Calculated properties

We ran MACE-MPA-0+D3(BJ) (machine-learned potential) on orthorhombic Ba<sub>2</sub>GaS<sub>5</sub>Y (Cmc2<sub>1</sub>) (-0.5% biaxial strain in the (010) plane) and found that its atomic volume is 25.9 Å³/atom.
We ran HSE06@PBE on rhombohedral CHfOSr (R3m) and found that its theoretical VBM–CBM gap is 1.85 eV.
We ran optB88-vdW on rhombohedral NbSTe (R3m) and found that its formation energy per atom is -0.82 eV per atom.
When HgTiO3 (R-3c) is calculated with GGA-PBEsol, the CBM effective mass is 0.42 mₑ.